{"compound": "Ti3Ir2NiIn2Al", "system": "(010) film, about 13 Å thick (on the ordered crystal's own axes)", "method": "PBEsol", "remark": "doubtful: the average over energy may be far from the value at the Fermi level itself, and can even change the other way", "DOS within ~0.2 eV of E_F [states/eV per atom]": 0.793}